Simulation summary

## elementary step CH3CCHC* → CH2CCHC* + H* at the Co/Si-terminated (100) surface of CoSi
harmonic transition-state theory on rev-vdW-DF2 results
remark: this method missed its lab check on barriers
200 °C forward rate constant, log10(k/s⁻¹): 5.8
300 °C forward rate constant, log10(k/s⁻¹): 7.0
400 °C forward rate constant, log10(k/s⁻¹): 7.9
log10 of the reverse reaction rate per site in s⁻¹ at unit coverages and 300 °C: 10.4

## splitting of chemisorbed Al(C2H5)F into adsorbed Al(C2H5) and a fluorine adatom on Al-terminated Al3Ti(110)
rev-vdW-DF2 results
remark: this method puts whole depositions too far uphill
reaction energy E_rxn, non-interacting separate adsorbates: 0.45 eV

## an isolated pair of neutral Xe and Tl atoms, lowest electronic state found, relative to the separate atoms
scalar-relativistic r2SCAN results
remark: not checked against measurements; lacks spin-orbit coupling, which matters here
V(r = 1.2 Å): 163.2 eV
V(r = 1.3 Å): 109.8 eV
V(r = 1.4 Å): 75.20 eV
V(r = 1.5 Å): 52.29 eV
V(r = 1.6 Å): 36.77 eV
V(r = 1.8 Å): 18.63 eV

## gaseous BBr3(PMe3), name: tribromo(trimethylphosphine)boron
ωB97M-V//ωB97X-D3(BJ) results
B 2p weight in the excess-electron MO of the fragmented anion: 50 %
Br 4p weight in the excess-electron MO of the fragmented anion: 22 %
B 2s weight in the excess-electron MO of the fragmented anion: 6 %
C 2p weight in the excess-electron MO of the fragmented anion: 5 %
excess-electron MO character beyond the occupied free-atom AO shells in the dissociated anion: 13 %
spatial extent (rms radius) of the excess-electron orbital in the fragmented anion: 1.9 Å

## O vacancy with added N near the amorphous HfO2/amorphous InGa3Zn2O8 interface, 0.7 Å from interface 1 on the amorphous InGa3Zn2O8 side
HSE06 hybrid DFT results
remark: one site in one model; this method missed its lab check
A_iso(14N) of the atom with the highest spin population, q = 0: 26.3 MHz

## V_O defect in a stack of a-HfO2 sandwiched between TiN(111) electrodes, with added O at an areal density of 5.2 nm⁻², site in the amorphous HfO2 film with 4 Hf bonds, 9.4 Å from the electrode's outermost plane at interface 1, 8.6×10¹³ cm⁻²
HSE06 hybrid DFT results
remark: one site in one model; includes a false magnetism of the electrode
charge state at the electrode Fermi level: 0.00 e
ΔN_Bader of the electrode due to the defect (positive for electrons gained): 0.01
shortest Hf–Hf interatomic distance across the vacancy: 3.08 Å

## zinc and silicon co-doped AlN, hexagonal BN-like polymorph with planarity enforced, 8.33% and 8.33% of cation sites respectively, in-plane lattice fixed to that of wurtzite (0001) at -2% biaxial strain, one Al40Zn4Si4N48 special quasirandom structure
r2SCAN+rVV10 results
remark: not checked against measurements
unit-cell edge length a: 3.039 Å
cell length c: 4.647 Å

## clean (100) surface of TiN, bis(ethylcyclopentadienyl)ruthenium adsorbed on a full inhibitor layer of 1-hexyne (bound by BuCCH → C6H9* + ½ H2; 5.6 per nm²), cell footprint 1.78 nm²
rev-vdW-DF2//r2SCAN+rVV10 results
remark: not checked against measurements
molecular ΔE_ads (negative for binding): -0.49 eV

## gaseous RhI4, name: rhodium tetraiodide
CCSD(T)//ωB97X-D3(BJ) results
remark: not checked against measurements; a ground state's spin is unsure
adiabatic ionization potential with rearrangement of the cation: 8.68 eV
adiabatic electron affinity (AEA): 4.02 eV

## amorphous SiO2 surface bearing 4.1 OH groups per nm², reaction O-H* + (O)2InMe* → (O)3In* + CH4 (later ligand exchange; following O-H* + InMe3 → O-InMe2* + CH4 and then O-H* + O-InMe2* → (O)2InMe* + CH4; the grafted In is bonded to two O of the surface), cell cross-section 1.45 nm² parallel to the surface
rev-vdW-DF2//r2SCAN+rVV10 results
remark: not checked against measurements; may be largely strain; one patch of a glass that a learned potential made
energy of reaction to the separated products: 0.54 eV

## reaction AlFI3(a) → AlI3(a) + F(a) on Al-terminated γ-TiAl(110)
harmonic transition-state theory on rev-vdW-DF2 results
remark: this method missed its lab check on barriers; the path may rise further; only an estimate, as no saddle converged; a reactant or product has no intact minimum; further bonds break past the saddle
200 °C forward rate constant, log10(k/s⁻¹): 3.7
300 °C forward rate constant, log10(k/s⁻¹): 5.2
400 °C forward rate constant, log10(k/s⁻¹): 6.3

## InGaZnO4 in the amorphous phase, O atom (neighbours Ga at 1.89 Å (which has 4 O), Zn at 1.98 Å (4 O), Zn at 2.07 Å (4 O), In at 2.24 Å (5 O); 3.23 Å from the defect) at an O vacancy (charge +2; the missing O was bonded to 1 In, 1 Ga and 1 Zn; nearest metals Zn at 2.0 Å, Ga at 2.3 Å, In at 2.5 Å, Ga at 3.1 Å and Ga at 3.3 Å), broadening of 1 eV, energy axis shifted so the ZnO peak matches experiment
r2SCAN with a full core hole results
remark: such values missed their lab check; a learned potential made the glass
X-ray absorption onset E_onset at the O K edge (0.25 Mb criterion): 532.65 eV
centroid energy of the O K-edge absorption spectrum between 528 and 548 eV: 538.37 eV
O K-edge XANES peak energy (peak 1 of 3): 534.4 eV
O K-edge absorption peak energy (2nd of 3 peaks): 537.3 eV
E_peak (O K-edge absorption, peak 3 of 3): 542.5 eV

## TaN(100) (cubic, clean, distorted), surface Ta atom (bonded to 3 N, and to 2 O of the adsorbate; 0.2 Å above the adsorbate-free surface's top heavy atom) beside reacted O3 (split into 3 × O (on Ta)), θ = 0.65 nm⁻²
r2SCAN+rVV10 results
remark: the thin slab distorts; the surface is metastable, as it has a lower form; other products may be lower
minimum bond distance r_min(Ta–N): 1.98 Å
longest Ta–N bond length: 2.38 Å
smallest r(Ta–O) to the adsorbed species: 1.97 Å
longest surface–adsorbate Ta–O bond: 1.98 Å

## interstitial F in amorphous In-Ga-Zn-O with an In:Ga:Zn atomic ratio of 1:2:1, at a site where it rests at charge -1 as a fluoride ion, with F bonded to Ga at 1.81 Å, Fermi level at the conduction band minimum, against ½F2
DD-PBE0 results
remark: a learned potential made the glass; not checked against measurements; one site in one model
formation energy in charge state -1: -3.83 eV

## decomposition of adsorbed MoO(OH)Br2 to adsorbed MoOBr2 and adsorbed OH on the Mo(111) surface
harmonic transition-state theory on r2SCAN+rVV10//rev-vdW-DF2 results
remark: the same calculation in rev-vdW-DF2 missed its lab check on barriers
200 °C forward rate constant, log10(k/s⁻¹): 9.2
300 °C forward rate constant, log10(k/s⁻¹): 9.9
400 °C forward rate constant, log10(k/s⁻¹): 10.3
log10 of the reverse reaction rate per site in s⁻¹ at unit coverages and 300 °C: 7.4

## cubic InAs (space group F-43m, No. 216), slip by 1/2[1-10] on the (111) plane, shuffle-type slip, interplanar direction extended by 3%, energy counted with the work against the fixed normal stress
HSE06 on r2SCAN geometries results
remark: not checked against measurements; the cell has little or no gap
γus (normal relaxation only): 912 mJ/m²

## CH2CCHC + O → CHCCHC + OH reaction with all species adsorbed on Ru(0001)
harmonic transition-state theory on optB88-vdW//rev-vdW-DF2 results
remark: the same calculation in rev-vdW-DF2 missed its lab check on barriers
200 °C forward rate constant per site at unit coverages, log10(k/s⁻¹): -2.8
300 °C forward rate constant per site at unit coverages, log10(k/s⁻¹): 0.0
400 °C forward rate constant per site at unit coverages, log10(k/s⁻¹): 2.0
log10 of the reverse reaction rate per site in s⁻¹ at unit coverages and 300 °C: 3.8

## a-In-Ga-O (cation ratio In:Ga = 3:1), In atom (bonded to 6 O at 2.03 to 2.56 Å), pristine structure from quench run 2
r2SCAN with semicore states results
remark: such values missed their lab check, which had only other elements; a learned potential made the glass
indium-115 quadrupolar coupling C_Q: -205 MHz

## amorphous indium gallium zinc oxide with an atomic ratio of In:Ga:Zn = 3:1:1, In atom (bonded to 5 O at 2.06 to 2.17 Å), pristine structure from quench run 4
HSE06 on r2SCAN geometries results
remark: such values missed their lab check, which had only other elements; a learned potential made the glass
indium-115 quadrupolar coupling C_Q: 137 MHz

## β-Si3N4(0001) with a mixed termination of 6.0 NH2 nm⁻² and 6.0 NH nm⁻², etch step (*N)2(*NH)Si(OH) + HF(g) + H2O(g) → (*N)2SiF(OH)···*NH2 + H2O(g) (HF adding across the Si-N back bond (to *NH), with H2O as the proton's relay), computational cell spanning 1.50 nm² in the surface plane
HSE06-D3(BJ)//r2SCAN+rVV10 with a ωB97M-V cluster correction results
remark: r2SCAN+rVV10 missed its lab check on barriers
barrier height ΔE‡ above the adsorbed pre-reaction complex: 1.42 eV
ΔETS vs. isolated reactants: 0.25 eV
reverse energy barrier ΔE‡ relative to an intermediate: 0.81 eV

## gas-phase dissociative ionization e⁻ + ZnCl(Me-amd) → ZnCl + Me-amd⁺ (rearranged) + 2 e⁻, Me-amd: N,N'-dimethylacetamidinato
r2SCAN-D4//ωB97X-D3(BJ) results
remark: not checked against measurements
0 K thermochemical threshold energy: 11.77 eV

## gaseous acetylacetone (enol) (Hacac), O atom (bonded to C; accepting an H bond from O), isolated gas-phase molecule
PBEsol ΔSCF on r2SCAN+rVV10 geometries results
vacuum-referenced O 1s core-level binding energy calibrated against one experimental peak: 537.33 eV
oxygen 1s core-electron binding energy shift (ΔCEBE) from O bonded to 2 H in gaseous H2O: -2.57 eV

## a-Ga-Zn-O (cation ratio Ga:Zn = 1:5), O atom (bonded to 4 Zn; 3.39 Å from the defect) at interstitial H (charge +1; as a hydroxyl; nearest metals Zn at 2.4 Å, Zn at 2.6 Å, Zn at 2.6 Å, Zn at 2.6 Å and Zn at 2.7 Å)
r2SCAN meta-GGA results
remark: not checked against measurements; a learned potential made the glass; without the cell's charged background, about 0.2 eV higher per unit of positive charge; with the core hole its sign may differ
initial-state oxygen 1s core-electron binding energy minus its mean value in the film without defects: 0.05 eV
initial-state chemical shift of the O 1s XPS binding energy from the same atom's defect-free value: 0.18 eV

## molecular O2 interstitial defect in amorphous InZnO (In/Zn = 5/1), at a void-edge site hosting molecular O2 (S = 1) at q = 0, one O coordinated to In at 2.46 Å and the other to no metal
DD-PBE0 results
remark: a learned potential made the glass; not checked against measurements, and a related check on crystals missed; one site in one model
effective U parameter (correlation energy): 0.58 eV